{"formula": "GaAlAsSb", "sg": "R3m", "xc": "GGA-PBEsol", "formation energy [eV/atom]": -0.23}
{"formula": "LiPd2Tl", "sg": "I4/mmm", "xc": "SevenNet-l3i5 (machine-learned potential)", "formation energy [eV/atom]": -0.40}
{"formula": "Cd2SSe", "case": "sheet", "xc": "GGA-PBEsol", "lowest Γ-point phonon frequency excluding acoustic modes (imaginary reported as negative) [cm⁻¹]": 54.17}
{"formula": "CdZnCl4", "case": "sheet, +0.5% biaxial strain in its plane", "xc": "HSE", "E_vac − E_VBM [eV]": 8.87}
{"formula": "Zn6SeS2Te3", "sg": "P31m, trigonal", "xc": "GGA-PBE", "electron effective mass m* [m_e]": 0.11}
{"formula": "BiTaC2", "sg": "P6_3mc, hexagonal", "xc": "LAK", "computed E_gap [eV]": 0.00}
{"formula": "HfMo3N4", "sg": "P-3m1, trigonal", "xc": "r²SCAN", "N(E) within ~0.2 eV of EF [states/eV per atom]": 0.354}
{"formula": "Ba5As3H", "sg": "P6_3/mcm, hexagonal", "case": "same cell size and shape as Sr5As3H", "xc": "DFT-LDA", "hole effective mass mh* harmonically averaged over directions [m_e]": 0.164}